First-principles data

Crystal  System  Method  Remark  Isotropic ²⁹Si hyperfine coupling a [MHz]  Axial ²⁹Si hyperfine coupling b (A∥ = a + 2b) [MHz]
4H-SiC  Ti interstitial, 4H polytype, charge +1, spin 3/2, about C3v symmetry, nucleus: Si with 4 C at 1.86 to 1.97 Å and 1 Ti at 2.47 Å, 2.47 Å from the atom with the most spin, mean of 3 alike  DD-PBE0 on HSE06 geometries  the isotropic part lacks core polarization  7.69  0.35
Si  complex of a vacancy and a substitutional Sn impurity, charge -1, spin 1/2, about C2h symmetry, nucleus: Si with 4 Si at 2.35 to 2.36 Å, 3.89 Å from the atom with the most spin, mean of 4 alike  DD-PBE0 on HSE06 geometries  sensitive to the k-mesh; the isotropic part lacks core polarization  -7.80  -2.23
sinoite (Si2N2O)  complex of a Si vacancy and an O vacancy, charge 0, spin 1, about C1 symmetry, nucleus: Si with 1 O at 1.63 Å and 3 N at 1.69 to 1.74 Å, 1.69 Å from the atom with the most spin, the lower in isotropic coupling's size of 2 such  PBEsol on HSE06 geometries  the ground state is unsure; the isotropic part lacks core polarization  12.5  -1.09
zinc-blende Si0.5Ge0.5  complex of a Si vacancy and a Ge vacancy, an ordered alloy, charge -3, spin 1/2, about C1 symmetry, nucleus: Si with 3 Ge at 2.41 to 2.51 Å, 4.28 Å from the atom with the most spin  DD-PBE0 on HSE06 geometries  sensitive to the k-mesh; rough, as it's sensitive to the k-mesh; the isotropic part lacks core polarization  -69.8  -5.82